{"formula": "bare (001) surface of monoclinic HfO2", "case": "surface Hf atom (bonded to 6 O; 0.9 Å below the adsorbate-free surface's top heavy atom) beside reacted Cl2 (split into Cl (on Hf) and Cl (on O)), 0.95 nm⁻² coverage", "xc": "HSE06 ΔSCF on r2SCAN+rVV10 geometries", "remark": "its lab check passed, but had no case like this; the surface is metastable, as it has a lower form; other products may be lower; less sure for a transition metal in a compound", "ΔBE(Hf 4f7/2) vs. the substrate peak [eV]": -0.10}